Calculated properties

perovskite KUO3 by TM => energy of formation -2.99 eV/atom; vs measured: formation enthalpy = -1522.9 kJ/mol (powder, 298.15 K, solution calorimetry)
YSi3 (Pm-3m) by DFT-HSE06 => energy of formation -0.16 eV/atom
In2GeSTe2 (P3m1) by DFT-r2SCAN => energy of formation -0.27 eV/atom
La3Cu4Sn4 (I-43m) by DFT-r2SCAN => energy of formation -0.44 eV/atom
Lu4CGa2 (I4/mmm) by AM05 (remark: doubtful: it includes the strain energy of another functional's geometry) => energy of formation -0.43 eV/atom
La2Zn6SiGe (Amm2) by DFT-HSE06 => energy of formation -0.52 eV/atom
ordered LaFeSi0.5Ge1.5 (Cm) by PET-OMat-S (machine-learned potential) => energy of formation -0.59 eV/atom
Zr4PbSiN2 (P2/m) by DFT-r2SCAN => energy of formation -1.08 eV/atom
Hf2FeN (R3m) by RPA@PBEsol (remark: doubtful: it includes the strain energy of another functional's geometry) => energy of formation -0.74 eV/atom
Ta2CoAl3 (P6_3/mmc) by rSCAN (remark: doubtful: it includes the strain energy of another functional's geometry) => energy of formation -0.43 eV/atom
ScHfPd4Si2 (Amm2) by SevenNet-0 (machine-learned potential) => energy of formation -0.89 eV/atom
La6As2P3Te (C2/m) by DFT-PBEsol => energy of formation -1.59 eV/atom
HfZr2S5Te (P1), P1 atomic arrangement with 44% mixed pairs by r²SCAN+D3(BJ) => energy of formation -1.72 eV/atom
C4H14I2CoN2O6 (P2_1/c) by DFT-HSE06 => energy of formation -0.74 eV/atom
ordered HgGa1.5Al0.5In (Immm) by vdW-DF-cx (remark: doubtful: it includes the strain energy of another functional's geometry) => energy of formation 0.06 eV/atom
carbon dioxide phase III by DFT (LDA) (remark: doubtful: it includes the strain energy of another functional's geometry) => energy of formation -1.41 eV/atom
PbCd4Te5 (I4/mmm) by PET-MAD-S 1.6 (machine-learned potential) => energy of formation -0.42 eV/atom
Ca2ScTaO6 (P4/mmm) by DFT-PBEsol => energy of formation -3.15 eV/atom
Au2In5 (C2/m) by SevenNet-0 (machine-learned potential) => energy of formation -0.09 eV/atom
V2Se3 (R-3c) by AM05 (remark: doubtful: it includes the strain energy of another functional's geometry) => energy of formation -0.64 eV/atom
antiperovskite Co3CuN by DFT-HSE06 => energy of formation -0.05 eV/atom
Cd2MnReO6 (Fm-3m) by DFT-PBEsol (remark: doubtful) => energy of formation -1.21 eV/atom
CoPtRu6Si8 (Pm) by DFT-r2SCAN (remark: doubtful: it includes the strain energy of another functional's geometry) => energy of formation -0.59 eV/atom
Ba3CaSn2O8 (P-3m1) by MACE-MPA-0 (machine-learned potential) => energy of formation -2.39 eV/atom